According to binary-encounter-Bethe (BEB) theory on Hartree-Fock orbitals with an ωB97M-V threshold, gaseous TeCl(OSiMe3) (name: chloro(trimethylsiloxo)tellurium) (remark: this method missed its lab check) has a peak total electron-impact ionization cross section of 20.4 Å².
At the binary-encounter-Bethe (BEB) theory on Hartree-Fock orbitals with an ωB97M-V threshold level, gaseous SnH(NH2)3 (name: triamidohydridotin) (remark: this method missed its lab check) shows a peak total electron-impact ionization cross section of 11.7 Å².
According to binary-encounter-Bethe (BEB) theory on Hartree-Fock orbitals with an ωB97M-V threshold, gaseous NFCl2 (name: dichlorofluoroamine) (remark: this method missed its lab check) has a peak total electron-impact ionization cross section of 8.25 Å².
According to binary-encounter-Bethe (BEB) theory on Hartree-Fock orbitals with an ωB97M-V threshold, gaseous SiH(vinyl) (name: hydrido(vinyl)silicon) (remark: this method missed its lab check) has a peak total electron-impact ionization cross section of 9.10 Å².
According to binary-encounter-Bethe (BEB) theory on Hartree-Fock orbitals with an ωB97M-V threshold, gaseous Bi(OMe)3 (name: trimethoxobismuth) (remark: this method missed its lab check) has a peak total electron-impact ionization cross section of 17.1 Å².
At the binary-encounter-Bethe (BEB) theory on G0W0 levels//ωB97X-D3(BJ) level, gaseous IrF3(OH) (name: trifluoro(hydroxo)iridium) (remark: not checked against measurements) shows a peak total electron-impact ionization cross section of 10.6 Å² and an electron energy at the peak of the ionization cross section of 104 eV.
At the binary-encounter-Bethe (BEB) theory on G0W0 levels//ωB97X-D3(BJ) level, gaseous Zr(OMe)4(SMe2) (name: (dimethyl sulfide)tetramethoxozirconium) (remark: not checked against measurements) shows a peak total electron-impact ionization cross section of 35.6 Å² and an electron energy at the peak of the ionization cross section of 76 eV.
At the binary-encounter-Bethe (BEB) theory on G0W0 levels//ωB97X-D3(BJ) level, gaseous GaF2Cl (name: chlorodifluorogallium) (remark: this method missed its lab check) shows a peak total electron-impact ionization cross section of 7.84 Å².
At the binary-encounter-Bethe (BEB) theory on G0W0 levels//ωB97X-D3(BJ) level, gaseous SeCl(NHMe) (name: chloro(methylamido)selenium) (remark: this method missed its lab check) shows a peak total electron-impact ionization cross section of 13.4 Å².
According to binary-encounter-Bethe (BEB) theory on G0W0 levels//ωB97X-D3(BJ), gaseous GeCl4(NH3) (name: amminetetrachlorogermanium) (remark: this method missed its lab check) has a peak total electron-impact ionization cross section of 20.1 Å².
At the binary-encounter-Bethe (BEB) theory on G0W0 levels//ωB97X-D3(BJ) level, gaseous CoF3 (name: cobalt trifluoride) (remark: not checked against measurements) shows a peak total electron-impact ionization cross section of 6.72 Å² and an electron energy at the peak of the ionization cross section of 125 eV.
According to binary-encounter-Bethe (BEB) theory on Hartree-Fock orbitals with an ωB97M-V threshold, gaseous SiHFBr (name: bromofluorosilyl radical) (remark: this method missed its lab check) has a peak total electron-impact ionization cross section of 7.87 Å².
According to binary-encounter-Bethe (BEB) theory on G0W0 levels//ωB97X-D3(BJ), gaseous WOCl4(thf) (name: tetrachlorooxo(tetrahydrofuran)tungsten) (remark: not checked against measurements) has a peak total electron-impact ionization cross section of 32.2 Å² and an electron energy at the peak of the ionization cross section of 74 eV.
At the binary-encounter-Bethe (BEB) theory on G0W0 levels//ωB97X-D3(BJ) level, gaseous WF4Cl (name: chlorotetrafluorotungsten) (remark: not checked against measurements) shows a peak total electron-impact ionization cross section of 11.9 Å² and an electron energy at the peak of the ionization cross section of 100 eV.
At the binary-encounter-Bethe (BEB) theory on G0W0 levels//ωB97X-D3(BJ) level, gaseous AlMe2(StBu) (name: (tert-butanethiolato)dimethylaluminium) (remark: this method missed its lab check) shows a peak total electron-impact ionization cross section of 25.8 Å².
According to binary-encounter-Bethe (BEB) theory on G0W0 levels//ωB97X-D3(BJ), gaseous BH (name: boron monohydride) (remark: this method missed its lab check) has a peak total electron-impact ionization cross section of 2.89 Å².